Computed values

LaMg2GaSn (space group I4mm, tetragonal) was studied in r2SCAN, where its volume equals 25 Å³ per atom.
CsRbKH3 (space group P21/m) was studied in r2SCAN+rVV10, where its electron mass (at 22° from [10−1]) equals 0.51 m_e, its electron mass (along [101]) equals 0.63 m_e and its electron mass (along b) equals 0.64 m_e.
Within r2SCAN+rVV10, CsTbMgTe3 (space group Cmcm, orthorhombic) is found to have a nearest neighbours (Mg–Te) of 2.75 Å, a nearest neighbours (Tb–Te) of 3.12 Å and a nearest neighbours (Cs–Te) of 3.81 Å.
Within r2SCAN, YMnPd6 (space group P4/mmm, tetragonal) is found to have a largest spin moment within a sphere of 4.21 μB.
Within r2SCAN, Hf3C2O (space group C2/m, monoclinic) is found to have an elastic constant (C44) of 163 GPa, an elastic constant (C55) of 151 GPa, an elastic constant (C66) of 162 GPa, an elastic constant (C15) of 2.5 GPa, an elastic constant (C25) of 11.0 GPa and an elastic constant (C35) of -11.7 GPa.
Within r2SCAN, SrHg (space group Pm-3m, cubic) is found to have an interband ε2 (3 eV) of 3.4 and an interband ε2 (5 eV) of 5.9.
Within r2SCAN, ScCuIn (space group Pmma, orthorhombic) is found to have an interband ε2 (3 eV) of 13 and an interband ε2 (5 eV) of 8.0.
Within r2SCAN, TiPd2Pt3 (space group Cmmm, orthorhombic) is found to have a wavelength (dip in reflectance) of 720 nm and a reflectance (dip in reflectance) of 60 %.
Within r2SCAN, YPd2O4 (space group I41/a, tetragonal) is found to have a shear modulus of 66.8 GPa, a Young's modulus of 178 GPa, a Poisson ratio of 0.33, a density of 7.35 g/cm³, a hydrostatic bulk modulus of 174 GPa and a universal anisotropy index of 0.81.
Experimentally, La2NiMnO6 (double perovskite) has an ordered moment of 3 μB (ceramic, for Mn, neutron diffraction) and an ordered moment of 1.9 μB (ceramic, for Ni, neutron diffraction). La2NiMnO6 (space group Fm-3m, cubic) was studied in HSE06, where its sizes of the largest moments within atomic spheres (Mn) equals 2.70 μB and its sizes of the largest moments within atomic spheres (Ni) equals 1.64 μB.
CsTlCrCl6 (space group P312, trigonal) was studied in r2SCAN+U+rVV10 shifted to the HSE06 gap, where its refractive index at long wavelengths equals 1.86, its electronic permittivity equals 3.45, its refractive index at 589 nm equals 1.97, its birefringence at long wavelengths equals 0.113, its birefringence at 589 nm equals 0.171 and its onset of direct absorption at 1 per μm equals 2.81 eV.
Within r2SCAN+rVV10, Y4AuAsTe2 (space group P2/m, monoclinic) is found to have an electrons per atom (filled shells, Y 4d) of 2.1, an electrons per atom (filled shells, Au 5d) of 9.5, a band centre from the Fermi level (filled shells, Au 5d) of -5.27 eV, an electrons per atom (filled shells, As 4s) of 1.5, a band centre from the Fermi level (filled shells, As 4s) of -11.11 eV and an electrons per atom (filled shells, As 4p) of 4.0.
BaSb3 (space group C2/m, monoclinic) was studied in r2SCAN+rVV10, where its field gradient Vzz (Ba) equals 3.15 ×10²¹ V/m², its field gradient's asymmetry (Ba) equals 0.73, its quadrupole coupling size (Ba) equals 18.0 MHz and its highest NQR line (Ba) equals 9.75 MHz.
Within HSE06, AgNi2F6 (space group P-1, triclinic) is found to have a sizes of the largest moments within atomic spheres (Ni) of 1.74 μB, a sizes of the largest moments within atomic spheres (Ag) of 0.63 μB and a sizes of the largest moments within atomic spheres (F) of 0.15 μB.
Within r2SCAN, TiPd4Sn (space group C2/m) is found to have a states at Fermi level with spin-orbit coupling of 0.52 per eV per atom.
Within r2SCAN, Sr6Ag2Au (space group P21/c) is found to have a states at the Fermi level per eV per atom of its element (Sr 4d) of 0.72, a states at the Fermi level per eV per atom of its element (Ag 4d) of 0.021 and a states at the Fermi level per eV per atom of its element (Au 5d) of 0.028.
MgIn3Sn3 (space group R-3, rhombohedral) was studied in r2SCAN, where its electrons per atom (filled shells, Sn 5p) equals 2.5 and its band centre from the Fermi level (filled shells, Sn 5p) equals -3.18 eV.
Within r2SCAN+rVV10, C11H11F3N2O3S (space group P-1, triclinic) is found to have a hole mass (at 5° from b) of 15 m_e and a hole mass (at 12° from a) of 44 m_e.
Within r2SCAN, LaYS2 (space group R-3m, rhombohedral) is found to have a nearest neighbours (Y–S) of 2.77 Å and a nearest neighbours (La–S) of 2.94 Å.
MoC4O4F6 (space group P-1, triclinic) was studied in r2SCAN+U+rVV10, where its formation energy equals -1.5 eV per atom.
Within r2SCAN, Zr2Pt2InSb (space group I-42d) is found to have an elastic constant (C11) of 219 GPa, an elastic constant (C12) of 104 GPa, an elastic constant (C13) of 104 GPa, an elastic constant (C33) of 216 GPa, an elastic constant (C44) of 71.8 GPa and an elastic constant (C66) of 72.1 GPa.
Within r2SCAN, Ca2Ag2In3 (space group C2/m, monoclinic) is found to have a reflectance (450 nm) of 60 %, a reflectance (550 nm) of 65 %, a reflectance (633 nm) of 66 % and a reflectance (650 nm) of 66 %.
Within r2SCAN, LiScPtSi (space group F-43m) is found to have a distance to the next valence band of 0.46 eV.
Within r2SCAN, Pd4Cu3Te (space group Fmmm, orthorhombic) is found to have an interband ε2 (0.5 eV) of 39, an interband ε2 (0.75 eV) of 36, an interband ε2 (1 eV) of 33, an interband ε2 (1.25 eV) of 29, an interband ε2 (1.5 eV) of 26 and an interband ε2 (2 eV) of 20.